Calculated properties

| Compound | System | Functional | Remark | Transition level above valence band of Si0.75Ge0.25 (0/-1) [eV] |
|---|---|---|---|---|
| Ge vacancy near the SiO2/Si0.75Ge0.25(001) interface (Si0.75Ge0.25 strained to Si) | 4.7 Å deep in Si0.75Ge0.25 from interface 2, site coordinated by 1 Ge and 3 Si | TASK | one site in one model; a nearby site is lower; a lower state of another sort isn't counted; the defect moves or rebonds away from this site; not converged with the cell's size; the same calculation in HSE06 missed its lab check | 0.03 |
| N on Si's site near the interface of pseudomorphic Si0.75Ge0.25 on Si(001) | 2.4 Å into the Si0.75Ge0.25 from interface 1, site bonded to 4 Si | r2SCAN | one site in one model; the same calculation in HSE06 missed its lab check | 0.38 |